initially clean Cu(111) with 6.1 I atoms added per nm², recoil ejection of CuI from the surface, kick along the outward normal to the group CuI as a whole with ligands that it shared with its neighbours, which has 9 Cu-Cu and 2 I-Cu bonds to the surface and whose Cu lies 2.22 Å below the highest atom, 0.66 nm² cell at 0 K
functional: r2SCAN molecular dynamics
remark: not checked against measurements
estimated outward translational kinetic energy of emitted CuI far from the surface, given a recoil of 5.973 eV: 0.17 eV
estimated outward translational kinetic energy of emitted CuI far from the surface, given a recoil of 6.237 eV: 0.63 eV
estimated outward translational kinetic energy of emitted CuI far from the surface, given a recoil of 6.796 eV: 1.48 eV

a-Hf0.5Zr0.5O2 on a-SiO2, Zr atom (bonded to 6 O at 2.03 to 2.49 Å; 3.9 Å from the defect's centre; 6.0 Å into the amorphous Hf0.5Zr0.5O2 from the interface) at interstitial H (charge +2; spin moment 1 μB; 5.0 Å into the amorphous Hf0.5Zr0.5O2 from the interface) in a stack
functional: HSE06
remark: one small model of the interface
zirconium partial atomic charge (IAO scheme, ground state): 1.64 e

surface reaction Co(CH2CHCH2)(CO)3(a) → Co(CO)3(a) + CH2CHCH2(a) on Si-terminated CoSi2(111) with I preadsorbed at 6.1 atoms nm⁻², simulation cell of 1.49 nm² in the surface plane
functional: harmonic transition-state theory on RPBE//rev-vdW-DF2
remark: the barrier may be far too high, as the path may not begin at the reactant's lowest pose; the layer rearranges into a higher form than its reference, and a lower one may exist; the search may have missed a lower arrangement of the layer; a lower path may have been missed; may be too fast, as any rise to the separated fragments isn't counted
base-10 logarithm of the reaction probability per incident gas molecule at 300 °C, if not blocked by the layer: -36.9

monoclinic hafnium oxide, complex formed by tungsten substituting for hafnium and yttrium substituting for hafnium (WHf–YHf), charge -1, spin 1, about C1 symmetry, nucleus: Hf with 7 O at 2.04 to 2.23 Å, 3.4 Å from the atom with the most spin
functional: r2SCAN on HSE06 geometries
Voronoi atomic spin population ρ: 0.005 electrons

amorphous In-Ga-Zn oxide (In:Ga:Zn = 4:1:1), O atom (bonded to 2 In and 2 Zn at 2.02 to 2.26 Å), defect-free, quenched sample 7
functional: r2SCAN
remark: such values missed their lab check; a learned potential made the glass
C_Q(¹⁷O): 3.07 MHz
EFG asymmetry parameter η: 0.28

bulk ZnTe (F-43m) in which 3.12% of the zinc sites are occupied by gallium (impurity density 5.6×10²⁰ cm⁻³), ordered neutral dopants, r2SCAN+rVV10 lattice parameters of the pristine host, spin-orbit coupling neglected
functional: LAK on r2SCAN geometries
remark: not checked against measurements
calculated mean in-gap impurity-band position ⟨EIB⟩ − E_VBM (majority spin): 1.61 eV
calculated lowest energy of the dopant-induced majority-spin band in the gap, referenced to the top of the valence band: 1.31 eV
calculated upper limit of the majority-spin band of impurity gap states above the valence-band maximum (VBM): 1.69 eV
occupation of the spin-up (majority) impurity band in the bandgap: 100 %
proportion of the impurity-induced majority-spin gap states residing on gallium: 30 %
contribution from the neighbours of Ga to the impurity band in the band gap (majority spin): 50 %

c-silicon, complex formed by gold on a lattice site and vanadium at an interstitial site, charge 0, spin 1, about C3v symmetry, nucleus: Si with 4 Si at 2.35 to 2.36 Å, 8.22 Å from the atom with the most spin, mean of 3 alike
functional: r2SCAN on HSE06 geometries
remark: the isotropic part lacks core polarization
isotropic hyperfine constant a(²⁹Si): 6.14 MHz
axial component b of the ²⁹Si hyperfine tensor (A∥ = a + 2b): 1.17 MHz

thermal ALD of CoAl on Al/Co-terminated CoAl(110) from Co(EtCp)2, then Al(CH3)3, then H2, doses: 10 Pa for 2 s then 100 Pa for 10 s then 100 Pa for 10 s, with 5 s purges
functional: a mean-field microkinetic model on optB88-vdW//rev-vdW-DF2 (worse than guessing on published processes)
remark: this model missed its lab check; the model has no sink for the precursor's carbon, so any that stays limits growth; the cycles deposit an excess of the co-reactant's metal, with solid Al4C3 favoured
net Co loading per cycle at T = 400 °C: 0.082 atoms/nm²